r2SCAN+rVV10 predicts that perovskite SrTiO3 with 1 Ga for Ti and 1 Nb for Ti in 4 formula units (lowest arrangement found, stress-free, space group P4, pseudocubic axes a ≤ b ≤ c) (remark: not checked against measurements; functionals disagree on whether it's polar; omits the quantum motion that keeps real SrTiO3 non-polar; includes local shifts around the defects) has an average polar shift of Ti in the a direction of 0.000 Å, a mean Ti polar displacement along the b axis of 0.000 Å and a polar displacement parallel to c averaged over titanium sites of 0.051 Å.

optB88-vdW//r2SCAN+rVV10 gives the reaction Si-H* + SiHCl3 → Si-Cl* + SiH2Cl2 on (2×1)-reconstructed Si₀.₅Ge₀.₅(100) with each dimer atom capped by one H (1.22 nm² periodic slab model) (remark: r2SCAN+rVV10 missed its lab check on barriers; one random arrangement of the alloy) a reaction barrier from the adsorbed state of 1.45 eV and an ETS relative to the separated reactants of 1.03 eV.

r2SCAN+rVV10 on rescaled rev-vdW-DF2 geometries predicts that substitutional Mo at a site 1.8 Å below the Ir(100) surface (remark: the same calculation in rev-vdW-DF2 missed its lab check on pure metals; the real surface reconstructs, unlike this one) has a formation energy of substitutional Mo on the Ir site (referenced to the elemental solids) of -1.47 eV and an E_seg (vs. equivalent site 3.8 Å deep, negative when this site is preferred) of -0.48 eV.

HSE06 predicts that H_i near the Al₂O₃/GaN(0001) interface (Al₂O₃ on N-face GaN(0001̄), interface 2, 3.5 Å deep in the GaN, 1 N neighbours for q = +1, 3 Ga for q = -1) (remark: one site in one model; its depth differs with its charge) has a total spin magnetic moment (q = -1) of 0.00 μB, a distance from the H atom to its nearest bonded neighbor, Ga, in the -1 charge state of 1.764 Å and an IAO charge on the hydrogen atom (q = -1) of -0.23 e.

r2SCAN+rVV10 predicts that the reaction Si-H + H2 → Si-H + H2 of one molecule with one Si-H bond in non-crystalline SiC hydrogenated to 42 at.% H (cell formula Si₄₀C₄₄H₆₀) (at one 1.48 Å bond picked as typical, with the attacked Si bonded to H at 1.48, C at 1.85, C at 1.87 and C at 1.89 Å, and the leaving H to 1 Si, in the product) (remark: the glass is a bond-switching model) has a q_Bader(attacked Si) of 2.75 e and a Bader charge on the attacking H atom of the molecule of -0.66 e.

PBEsol gives Cu₄TlSe₃ (space group P4/mmm, #123) (geometry optimized at the r²SCAN level) a mean Fermi velocity vF of 3.71 ×10⁵ m/s.

harmonic transition-state theory on RPBE//rev-vdW-DF2 gives the surface reaction Al(C₂H₅)₂_ads → Al(C₂H₅)_ads + C₂H₅_ads at the Al-terminated (001) surface of θ-CuAl₂ a log10 k_fwd (s⁻¹) at 200 °C of 12.1, a log10 k_fwd (s⁻¹) at 300 °C of 12.2, a log10 k_fwd (s⁻¹) at 400 °C of 12.2 and a log10(k_rev/s⁻¹) at 300 °C, per site at unit coverages of 8.0.

B3LYP-D4/C-PCM gives the aqueous cleavage of the Ge-Ge bond of GeH3-GeH3 (a cluster model of germanium) by water (extra explicit H2O: 3, medium: pure water, mechanism: direct with no adduct) (remark: this method missed its lab check; rough, as its top isn't a saddle; ωB97M-V's barriers for Ge and SiGe are far above those from measured etch rates) a free-energy increase ΔG at 25 °C between the two states identified by ωB97M-V as setting the barrier of 173.2 kJ/mol.

PBEsol (partly with r2SCAN force constants) + T-matrix and Boltzmann transport gives the point defect Ti(Zn) in GaInZnO₄ (space group R3m, #160) (ordered structure, charge state +2, phonon-carrier scattering neglected, directionally averaged) (remark: the same calculation in r2SCAN missed its lab check on dopants that give free carriers; the defect's scattering is probably a little low; the real, disordered material conducts heat much less well) a lattice thermal conductivity κL (300 K, 1e17 defects/cm³) of 23.2 W/m-K, a phonon thermal conductivity at room temperature and a defect density of 1 × 10¹⁸ cm⁻³ of 23.2 W/m-K, a κ_lat(300 K) at a defect concentration of 1×10¹⁹ cm⁻³ of 22.8 W/m-K, a phonon thermal conductivity at room temperature and a defect density of 1 × 10²⁰ cm⁻³ of 20.3 W/m-K and a phonon heat conductivity for 1 × 10²¹ defects per cubic centimeter at room temperature of 13.2 W/m-K.

r2SCAN predicts that the Σ15 (5-12)[11-2] symmetric tilt grain boundary in bcc W has a distance from the center of the largest interstitial hole to the nearest nucleus of 2.23 Å.

r2SCAN+rVV10 gives Pt lattice-matched in-plane to an Zn(0001) substrate (2 ML) a workfunction of 6.14 eV, a min. distance, first deposited layer to substrate zinc atoms of 2.65 Å, a Bader charge per atom in the first layer of -0.19 e, a magnitude of the topmost atomic layer's Hirshfeld magnetic moment per atom (spin only) of 0.00 μB and a d-band center of the topmost atomic layer (EF = 0) of -2.53 eV.

HSE06 at r2SCAN's lattice gives O(N)–Oᵢ in beta-Si₃N₄ (space group P6₃/m, #176) (charge state 0, Cs symmetry) a ⟨d(O–Si)⟩ (2 neighbors, defect O with the larger minimum O–Si distance) of 1.646 Å and a shortest O–Si bond length at the defect of 1.633 Å.

RPBE//r2SCAN+rVV10 predicts that the reaction Sn (adatom) + Ga (top layer) → Sn (top layer) + Ga (adatom) (an adatom's exchange into the top layer) on GaSb(110) clean surface (1.58 nm² simulation cell) (remark: not checked against measurements) has an activation energy of 0.95 eV and a reverse activation barrier Ea(rev) of 1.11 eV.

BEEF-vdW on rev-vdW-DF2 geometries gives an ordered monolayer of the carboxylic acid C13H26O2 (R-COOH → RCOO* + ½ H2, R = dodecyl) on bare Co(0001) (3.81 molecules per nm², 1 per cell) (remark: this kind of calculation missed its lab check; such changes were mostly too negative) a coating-induced work function change of -1.25 eV.

r2SCAN+rVV10 gives HBr on TiN(111) capped by 1 ML O in the N lattice sites of the next layer (non-dissociative adsorption, θ = 1.08 nm⁻²) (remark: an idealized termination) a d_min(H···O) for Br-H···O hydrogen bonds donated by the adsorbate of 2.05 Å and a maximum change in Br–H bond length upon adsorption of 0.009 Å.

HSE06 ΔSCF on r2SCAN+rVV10 geometries gives an Al atom (bonded to 3 Cl, and to 3 O of the surface) of intact adsorbed AlCl3 on bare α-Al2O3(0001) (coverage 0.73 per nm²) (remark: its lab check passed, but had no case like this; its calibration, in a metal, may not carry over) an EB(Al 2p3/2) (adsorbate-free surface E_vac = 0, calibrated to one experimental line) of 80.63 eV.

HSE06 ΔSCF gives the mean line of the regular As atoms inside the InAs in a stack of In-terminated InAs(001)/HfO₂ heterostructure (remark: one small model of the interface) a solid-minus-gas difference in arsenic 3d binding energy, taken from the top of the InAs valence band for the solid and from the vacuum level for AsH₃ gas of -8.63 eV.

r2SCAN+rVV10 gives the reaction O-H* + HfCp2Me2 → O-Hf(C5H5)2Me* + CH4 (HfCp2Me2 = bis(cyclopentadienyl)dimethylhafnium) on model SiOCH: methylated a-SiO₂, 2.8 Si-CH₃ nm⁻², 1.4 OH nm⁻² (1.45 nm² periodic slab model) (remark: one patch of a glass that a learned potential made; the slab may have a lower form) a Bader atomic charge of the O atom taking part in the reaction, at the transition state of -1.52 e, a Bader atomic charge of the H atom taking part in the reaction, at the transition state of 0.55 e, a Bader atomic charge of the Hf atom taking part in the reaction, at the transition state of 2.21 e and a Bader atomic charge of the C atom taking part in the reaction, at the transition state of -0.51 e.

rev-vdW-DF2 gives HfCl₄ adsorbed on the clean IrO₂(110) surface (non-dissociative adsorption, θ = 0.83 nm⁻²) (remark: the same calculation in r2SCAN+rVV10 missed its lab check; partly dissociated, with a bond stretched by over 18%; the thin slab distorts; at best metastable, as a reacted form is lower in r2SCAN+rVV10) an adsorption energy, defined as E(adsorbate/surface) − E(surface) − E(free adsorbate) of -3.87 eV.

r2SCAN-D4//ωB97X-D3(BJ) predicts that the gas-phase ligand exchange RhCp(CO)2 + Al(CH3)3 → Rh(CH3)(CO)2 + Al(CH3)2Cp (remark: not checked against measurements) has an enthalpy of reaction at 298 K of 150.2 kJ/mol.

r2SCAN predicts that a Ga atom (bonded to 4 O; 3.99 Å from the defect) at interstitial H (charge -1; as H on metal; nearest metals Zn at 1.6 Å, Zn at 1.9 Å, Zn at 2.6 Å, Ga at 2.8 Å and Zn at 3.2 Å) in In-Ga-Zn oxide (amorphous, 1:1:2 metal atomic ratio) (remark: not checked against measurements; a learned potential made the glass; usually not the lowest form at this charge; without the cell's charged background, about 0.2 eV higher per unit of positive charge; with the core hole its sign may differ) has a Ga 1s XPS binding energy shift (initial-state approximation) referenced to the mean of all Ga sites in the defect-free film of -0.31 eV and an initial-state ΔBE(Ga 1s) vs. the same atom without the defect of 0.04 eV.

B2GP-PLYP-D3(BJ)//ωB97X-D3(BJ) gives gaseous TiI⁺ (triplet, cation of: titanium monoiodide) (remark: the singlet is spin-contaminated, so the true gap is probably about twice this) a singlet–triplet electronic energy gap (ES − ET) of 0.48 eV.

r2SCAN-D4//ωB97X-D3(BJ) predicts that the gas-phase dissociative ionization e⁻ + AlF3(OMe2) → AlF3 + Me2O⁺ + 2 e⁻ (remark: not checked against measurements) has a thermodynamic threshold energy at 0 K of 11.01 eV.

r2SCAN-D4//PBE0-D3(BJ) predicts that the gas-phase reaction SiMe3I → SiMe3 + I has a ΔH_diss(298 K) of the bond of 326.7 kJ/mol.